{"formula": "GaBP2", "sg": "P-4m2", "xc": "PBE", "hole conductivity effective mass (directional harmonic mean) [mₑ]": 0.242}
{"formula": "antifluorite Na2Se", "case": "at p = 2 GPa", "xc": "TASK", "hole conductivity effective mass (directional harmonic mean) [mₑ]": 1.214}
{"formula": "Rb2PtC2", "sg": "P-3m1", "case": "+3% biaxial strain parallel to (0001), zero out-of-plane strain", "xc": "PBEsol", "remark": "doubtful", "hole conductivity effective mass (directional harmonic mean) [mₑ]": 0.436}
{"formula": "beta-Li3Sb", "xc": "LDA", "hole conductivity effective mass (directional harmonic mean) [mₑ]": 0.274}
{"formula": "antifluorite Li2Te", "case": "uniaxial strain ∥ [111]: +1.2%", "xc": "mBJ", "hole conductivity effective mass (directional harmonic mean) [mₑ]": 0.594}
{"formula": "zinc-blende AlAs", "sg": "F-43m", "xc": "r2SCAN", "hole conductivity effective mass (directional harmonic mean) [mₑ]": 0.268}
{"formula": "GeSi7", "sg": "P-4m2", "xc": "PBEsol", "hole conductivity effective mass (directional harmonic mean) [mₑ]": 0.205, "VRH shear modulus G [GPa]": 60.55, "E_Hill [GPa]": 148.6, "elastic modulus C11 [GPa]": 179.4, "elastic modulus C12 [GPa]": 33.12}
{"formula": "BeZnS2", "sg": "P3m1", "case": "+1% uniaxial strain along [0001]", "xc": "LDA (VWN)", "hole conductivity effective mass (directional harmonic mean) [mₑ]": 0.530}
{"formula": "Li2PdO2", "sg": "Immm", "case": "uniaxial strain ∥ [010]: -2.25%, transverse dimensions constant", "xc": "PBEsol", "remark": "doubtful", "hole conductivity effective mass (directional harmonic mean) [mₑ]": 2.268}
{"formula": "tetragonal rutile SnO2", "case": "at p = 1.5 GPa", "xc": "PBE", "hole conductivity effective mass (directional harmonic mean) [mₑ]": 1.501}
{"formula": "hawleyite (CdS)", "case": "at p = 8 GPa", "xc": "PBEsol", "hole conductivity effective mass (directional harmonic mean) [mₑ]": 0.288, "VRH shear modulus G [GPa]": 10.83, "E_Hill [GPa]": 31.32, "elastic modulus C11 [GPa]": 103.3, "elastic modulus C12 [GPa]": 93.26, "experiment": "CdS (P63mc) at ambient pressure: shear modulus 15 GPa, Young's modulus 45 GPa; CdS (phase not stated) at ambient pressure: hole mass 0.8 m_e (weighted average)"}
{"formula": "HfSn3O8", "sg": "Immm", "xc": "r2SCAN+rVV10", "hole conductivity effective mass (directional harmonic mean) [mₑ]": 1.571}